## GaMe3 adsorbed on fluorinated rutile GeO2(110), with 5.6 terminal F and 5.6 bridging F per nm², molecular adsorption, coverage 0.93 nm⁻²
r2SCAN+rVV10 results
remark: the gap nearly closes, so it's sensitive to the cell and method
shortest bond from adsorbate Ga to surface F: 2.22 Å
largest change in Ga-C bond length on adsorption: 0.069 Å